Task: estimate the hybrid DFT (HSE06) result for Co substituting for Ga in indium gallium zinc oxide (InGaZnO4) (P2/m, #10) (Ga and Zn ordered in rows, charge -1, spin 3/2, about Cs symmetry, nucleus: In with 6 O at 2.15 to 2.22 Å, 3.6 Å from the atom with the most spin, mean of 2 alike) (remark: rough, as it's sensitive to the k-mesh; the isotropic part lacks core polarization).
Answer: smallest-magnitude principal value of the ¹¹⁵In hyperfine tensor 4.15 MHz, A(¹¹⁵In) principal value (second largest in magnitude) 4.49 MHz and largest-magnitude principal value of the ¹¹⁵In hyperfine tensor 5.71 MHz

Q: What does RPBE//r²SCAN+rVV10 give for the etch step (*Ge)3GeCl + HF(g) → (*Ge)2GeClF + *GeH (HF breaking the Ge-Ge back bond) on Ge(111) with one H bonded to every outermost Ge atom (1.25 nm² cell) (remark: not checked against measurements)?
A: The pre-reaction adsorption energy, negative for a bound state is -0.09 eV and the energy of the product relative to the separated reactants is 0.97 eV.